First-principles data

When the Ti-Ru compound TiRu2 [#141] is calculated with PET-MAD-S 1.6 (machine-learned potential), the E_form is -0.31 eV atom⁻¹.

We ran MS2 on BC2Hg3Ru9 [#164] and found that its D(E) averaged from about 0.4 eV below to about 0.4 eV above EF is 0.670 states/eV per atom, its near-EF spin polarization is -6.00 % and its largest single-site spin moment (m_max) is 0.607 μB.